First-principles data

AcMnAsO6 (P312) was studied in r2SCAN+U shifted to the HSE06 gap, where its refractive index at long wavelengths equals 2.05, its electronic permittivity equals 4.19, its refractive index at 589 nm equals 2.11, its birefringence at long wavelengths equals 0.077, its birefringence at 589 nm equals 0.094 and its Abbe number equals 24. Within r2SCAN+U+rVV10, Br6 K2 Mg1 Mn1 (P21/c, #14) is found to have a volume of 28 Å³/atom. Ni5 Pt5 Y2 (Pmmm, #47) was studied in r2SCAN, where its magnetisation equals 0.21 T and its spin polarisation at Fermi level equals -37 %. Ca2 Np1 O6 Pb1 (R3, #146) was studied in r2SCAN+U, where its energy above hull equals 65 meV/atom and its density equals 6.61 g/cm³.